Simulation summary

According to r²SCAN, ordered In₀.₄Ga₀.₂Al₀.₄As [R3m] has a formation enthalpy of -0.5 eV per atom.